First-principles data

Compound, Symmetry, Case, Theory, Result
ordered Sn3Mg0.5Zn0.5O4, -, "two-dimensional (2D) nanosheet, strained +1% along both in-plane axes", GGA-PBEsol, mean distance to the nearest neighbour 2.105 Å; height between the outermost atoms 2.366 Å; shortest distance from O to its first shell of neighbours 1.987 Å; longest distance from O to its first shell of neighbours 2.258 Å
tetragonal AuIn, P4/mmm, "under uniaxial strain of +3% in the [001] direction, other dimensions fixed", GGA-PBE, mean distance to the nearest neighbour 3.068 Å; shortest distance from In to its first shell of neighbours 3.068 Å; longest distance from In to its first shell of neighbours 3.083 Å